- Mo(110)/a-SiO$_2$/Mo(110) stack with 1.8 extra O atoms per nm², Mo atom (bonded to 1 C at 1.96 Å, 1 O at 2.22 Å and 6 Mo at 2.58 to 3.31 Å; bonded to the added C; in the electrode's outer plane) at interstitial C (0.3 Å outside the electrode's outer plane) in a stack: r²SCAN ΔSCF (remark: atoms' shifts narrowly missed their lab check; one small model of the interface; the stack has a lower, rebuilt form) core-level Mo 3d5/2 binding energy (from the Fermi level, calibrated to one measured line) 228.09 eV, core-level Mo 3d binding-energy shift (relative to the mean line inside the electrode without the defect) 0.02 eV
- bare Mo(110) slab, surface Mo atom (bonded to 10 Mo, and to N of the adsorbate; 0.2 Å above the adsorbate-free surface's top heavy atom; one of 3 alike) beside intact adsorbed Hf(NEtMe)4, adsorption density 0.65 nm⁻²: r²SCAN ΔSCF on r²SCAN+rVV10 geometries (remark: its lab check passed, but had no case like this) core-level Mo 3d5/2 binding energy (from the Fermi level, calibrated to one measured line) 227.78 eV, core-level Mo 3d5/2 binding-energy shift (relative to the substrate's own line) -0.12 eV, initial-state part of the Mo 3d5/2 shift (relative to the substrate's own line) 0.00 eV, final-state (screening) part of the Mo 3d5/2 shift (relative to the substrate's own line) -0.12 eV
- bare Co(0001), Mo atom (bonded to 8 C, and to 4 Co of the surface) of intact adsorbed Mo(C6H6)2, coverage 1.19 per nm²: r²SCAN ΔSCF on r²SCAN+rVV10 geometries (remark: its lab check passed, but had no case like this; partly dissociated, with a bond stretched by over 18%; its calibration, in a metal, may not carry over; about the mean of a spin-split line; less sure for a transition metal in a compound) core-level Mo 3d5/2 binding energy (from the Fermi level, calibrated to one measured line) 227.78 eV
- Ru(0001) surface with a 1/4 ML p(2×2) oxygen adlayer in hcp hollow sites, Mo atom (bonded to 3 C, and to O and 3 Ru of the surface) of intact adsorbed Mo(C6H6)2, adsorption density 0.99 nm⁻²: PBEsol ΔSCF on r²SCAN+rVV10 geometries (remark: its lab check passed, but had no case like this; partly dissociated, with a bond stretched by over 18%; its calibration, in a metal, may not carry over; at best metastable, as a reacted form is lower; a bond of the surface opens; less sure for a transition metal in a compound) core-level Mo 3d5/2 binding energy (from the Fermi level, calibrated to one measured line) 228.04 eV